Calculated properties

Task: estimate the r2SCAN ΔSCF result for an In atom (with a share of the trapped electrons; neighbours O at 2.10, 2.13, 2.31 and 2.34 Å; nearest metal Zn at 2.85 Å; 2.83 Å from the defect) at interstitial H (charge -1; as a hydroxyl; nearest metals Zn at 2.5 Å, Ga at 2.6 Å, Zn at 2.6 Å, Ga at 2.8 Å and In at 2.8 Å) in amorphous InGaZnO4 (cooled at 270 K/ps) (remark: not checked against measurements; a learned potential made the glass; it may ionize in a larger cell; metals trap two of the electrons, and in HSE06 such forms are almost never as stable as charge +1; without the cell's charged background, about 0.2 eV higher per unit of positive charge).
Answer: In 3d chemical shift in binding energy, referenced to the average of all In sites in the defect-free film -0.76 eV

Q: What does LAK ΔSCF on r2SCAN geometries give for an In atom (with a share of the trapped electrons; neighbours O at 2.10, 2.14, 2.16 and 2.47 Å; nearest metal Ga at 2.65 Å; 2.58 Å from the defect) at interstitial H (charge -1; as a hydroxyl; nearest metals Zn at 2.3 Å, In at 2.5 Å, Zn at 2.5 Å, In at 2.6 Å and Ga at 2.7 Å) in amorphous 2:1:2 indium-gallium-zinc oxide (remark: not checked against measurements; a learned potential made the glass; it may ionize in a larger cell; metals trap two of the electrons, and in HSE06 such forms are almost never as stable as charge +1; includes a lasting rearrangement of the glass; without the cell's charged background, about 0.2 eV higher per unit of positive charge)?
A: The In 3d chemical shift in binding energy, referenced to the average of all In sites in the defect-free film is -0.94 eV.

Task: estimate the HSE06 ΔSCF on r2SCAN geometries result for an In atom (with a share of the trapped electrons; neighbours O at 2.18, 2.18, 2.25, 2.38 and 2.52 Å; nearest metal Zn at 3.23 Å; 5.09 Å from the defect) at interstitial H (charge -1; as a hydroxyl; nearest metals Ga at 2.5 Å, In at 2.8 Å, Zn at 2.8 Å, Zn at 3.2 Å and Ga at 3.3 Å) in amorphous 3:1:2 indium-gallium-zinc oxide (remark: not checked against measurements; a learned potential made the glass; it may ionize in a larger cell; metals trap two of the electrons, and in HSE06 such forms are almost never as stable as charge +1; without the cell's charged background, about 0.2 eV higher per unit of positive charge).
Answer: In 3d chemical shift in binding energy, referenced to the average of all In sites in the defect-free film -0.75 eV

Q: What does HSE06 ΔSCF on r2SCAN geometries give for an In atom (with a share of the trapped electrons; neighbours O at 2.02, 2.12 and 2.19 Å; nearest metal Ga at 2.54 Å; 2.08 Å from the defect) at an O vacancy (charge 0; the missing O was bonded to 1 In and 2 Ga; nearest metals Ga at 1.4 Å, Ga at 2.0 Å, In at 2.1 Å, Ga at 3.4 Å and Ga at 3.4 Å) in a-InGaO (In:Ga = 1:2) (remark: not checked against measurements; a learned potential made the glass)?
A: The In 3d chemical shift in binding energy, referenced to the average of all In sites in the defect-free film is -0.32 eV.

Task: estimate the HSE06 ΔSCF on r2SCAN geometries result for an In atom (with a share of the trapped electrons; neighbours O at 2.19, 2.20, 2.23 and 2.25 Å; nearest metal In at 2.89 Å; 4.91 Å from the defect) at interstitial H (charge -1; as a hydroxyl; nearest metals Ga at 2.4 Å, Ga at 2.7 Å, In at 2.7 Å, Ga at 2.8 Å and Ga at 3.1 Å) in amorphous 2:1:1 indium-gallium-zinc oxide (remark: not checked against measurements; a learned potential made the glass; the structure isn't a minimum in HSE06; it may ionize in a larger cell; metals trap two of the electrons, and in HSE06 such forms are almost never as stable as charge +1; without the cell's charged background, about 0.2 eV higher per unit of positive charge).
Answer: In 3d chemical shift in binding energy, referenced to the average of all In sites in the defect-free film -0.52 eV

Q: What does r2SCAN ΔSCF give for Ca substituting for In ($\mathrm{Ca_{In}}$) in cubic In$_{2}$O$_{3}$ (charge -1, on the In site with 6 O at 2.18 Å, atom: In with 6 O at 2.14 to 2.26 Å, 3.4 Å from the defect) (remark: such values missed their lab check, which had only other elements)?
A: The In 3d core-level shift relative to the same site in the perfect crystal is -0.42 eV, the In 3d core-level binding energy shift relative to the average over In sites in the perfect crystal is -0.41 eV, the initial-state component of the indium 3d XPS chemical shift, referenced to the same crystallographic site in the defect-free host is -0.43 eV and the final-state term of the In 3d CLS (referenced to the equivalent site in the defect-free bulk) is 0.01 eV.

Task: estimate the r2SCAN ΔSCF result for an In atom (neighbours O at 2.08, 2.14, 2.16, 2.24, 2.26 and 2.29 Å; nearest metal Ga at 2.99 Å; 2.6 Å from the defect) at interstitial H (charge +1; as a hydroxyl; nearest metals In at 2.6 Å, In at 2.7 Å, In at 2.7 Å, Ga at 2.9 Å and In at 3.0 Å) in amorphous In-Ga-Zn oxide (In:Ga:Zn = 10:1:1) (remark: not checked against measurements; a learned potential made the glass; without the cell's charged background, about 0.2 eV higher per unit of positive charge).
Answer: In 3d chemical shift in binding energy, referenced to the average of all In sites in the defect-free film 0.35 eV

Task: estimate the LAK ΔSCF on r2SCAN geometries result for an In atom (with a share of the trapped electrons; neighbours O at 2.08, 2.10 and 2.12 Å; nearest metal In at 2.90 Å; 3.64 Å from the defect) at interstitial H (charge -1; as a hydroxyl; nearest metals Ga at 2.3 Å, In at 2.6 Å, Ga at 2.7 Å, In at 3.0 Å and Ga at 3.5 Å) in a-InGaO (In:Ga = 2:1) (remark: not checked against measurements; a learned potential made the glass; it may ionize in a larger cell; metals trap two of the electrons, and in HSE06 such forms are almost never as stable as charge +1; includes a lasting rearrangement of the glass; without the cell's charged background, about 0.2 eV higher per unit of positive charge).
Answer: In 3d chemical shift in binding energy, referenced to the average of all In sites in the defect-free film -1.04 eV

Task: estimate the LAK ΔSCF on r2SCAN geometries result for an In atom (with a share of the trapped electrons; neighbours O at 2.02, 2.16, 2.38 and 2.53 Å; nearest metal In at 2.94 Å; 1.75 Å from the defect) at an O vacancy (charge 0; the missing O was bonded to 4 In; nearest metals In at 1.7 Å, In at 2.1 Å, In at 2.5 Å, In at 2.6 Å and Ga at 3.8 Å) in a-InGaO (In:Ga = 1:1) (remark: not checked against measurements; a learned potential made the glass; includes a lasting rearrangement of the glass).
Answer: In 3d chemical shift in binding energy, referenced to the average of all In sites in the defect-free film -0.71 eV

Task: estimate the HSE06 ΔSCF on r2SCAN geometries result for an In atom (neighbours O at 2.06, 2.10, 2.10, 2.12 and 2.25 Å; nearest metal In at 3.05 Å) in amorphous 4:1:1 indium-gallium-zinc oxide (quenched structure 2, no defects) (remark: not checked against measurements; a learned potential made the glass).
Answer: In 3d chemical shift in binding energy, referenced to the average of all In sites in the defect-free film -0.01 eV

Q: What does PBEsol ΔSCF on HSE06 geometries give for an In atom (bonded to 6 O at 2.03 to 2.48 Å; 3.9 Å from the defect's centre; 3.6 Å into the amorphous InGa3Zn2O8 from the interface) at C on O's site with added H (charge +3; 0.7 Å into the amorphous InGa3Zn2O8 from the interface) in a stack of bilayer of a-HfO$_{2}$ on top of a-InGa$_{3}$Zn$_{2}$O$_{8}$ (remark: atoms' shifts narrowly missed their lab check; one small model of the interface; includes a wider rearrangement of the stack; atoms move off their sites; a lower structure may be missing)?
A: The ΔBE (In 3d, same atom, with defect minus without) is 0.51 eV, the initial-state component of the In 3d CLS vs. the same atom in the defect-free cell is 0.54 eV and the screening part of the defect-induced In 3d core-level shift (same atom, with vs. without the defect) is -0.03 eV.

Q: What does HSE06 ΔSCF on r2SCAN geometries give for an In atom (with a share of the trapped electrons; neighbours O at 2.16, 2.17 and 2.20 Å; nearest metal In at 3.33 Å; 1.71 Å from the defect) at an O vacancy (charge 0; the missing O was bonded to 3 In; nearest metals In at 1.7 Å, In at 1.8 Å, In at 2.8 Å, In at 3.3 Å and In at 3.7 Å) in a-InZnO (In:Zn = 2:1) (remark: not checked against measurements; a learned potential made the glass)?
A: The In 3d chemical shift in binding energy, referenced to the average of all In sites in the defect-free film is -0.24 eV.

Task: estimate the LAK ΔSCF on r2SCAN geometries result for an In atom (with a share of the trapped electrons; neighbours O at 2.10, 2.18, 2.23 and 2.26 Å; nearest metal In at 2.79 Å; 2.48 Å from the defect) at interstitial H (charge -1; as a hydroxyl; nearest metals In at 2.5 Å, Zn at 2.7 Å, Zn at 2.7 Å, Zn at 2.7 Å and Zn at 2.7 Å) in amorphous 1:1:4 indium-gallium-zinc oxide (remark: not checked against measurements; a learned potential made the glass; metals trap two of the electrons, and in HSE06 such forms are almost never as stable as charge +1; includes a lasting rearrangement of the glass; without the cell's charged background, about 0.2 eV higher per unit of positive charge).
Answer: In 3d chemical shift in binding energy, referenced to the average of all In sites in the defect-free film -0.35 eV

Q: What does LAK ΔSCF on r2SCAN geometries give for an In atom (neighbours O at 2.09, 2.17, 2.21 and 2.30 Å; H at 1.80 Å; nearest metal Zn at 3.01 Å; 1.8 Å from the defect) at interstitial H (charge -1; as H on metal; nearest metals In at 1.8 Å, Zn at 2.2 Å, Zn at 2.9 Å, Zn at 2.9 Å and Ga at 3.1 Å) in amorphous In-Ga-Zn oxide (In:Ga:Zn = 1:3:2) (remark: not checked against measurements; a learned potential made the glass; usually not the lowest form at this charge; includes a lasting rearrangement of the glass; without the cell's charged background, about 0.2 eV higher per unit of positive charge)?
A: The In 3d chemical shift in binding energy, referenced to the average of all In sites in the defect-free film is 0.21 eV.

Q: What does r2SCAN ΔSCF give for an In atom (neighbours O at 2.05, 2.14, 2.19, 2.22, 2.25 and 2.36 Å; nearest metal Zn at 3.01 Å; 2.95 Å from the defect) at interstitial H (charge +1; as a hydroxyl; nearest metals Zn at 2.4 Å, Zn at 2.6 Å, Zn at 2.9 Å, In at 2.9 Å and In at 3.4 Å) in amorphous 1:1:2 indium-gallium-zinc oxide (remark: not checked against measurements; a learned potential made the glass; without the cell's charged background, about 0.2 eV higher per unit of positive charge)?
A: The In 3d chemical shift in binding energy, referenced to the average of all In sites in the defect-free film is 0.23 eV.